DFT results

Formula	Symmetry	Case	Theory	Result
Nb3MoAl4	P-1	-	SevenNet-0 (machine-learned potential)	B$_0$ 116 GPa
Hf$_4$Fe$_3$Pt	#47	spins ferromagnetic	AM05	calculated bandgap 0.00 eV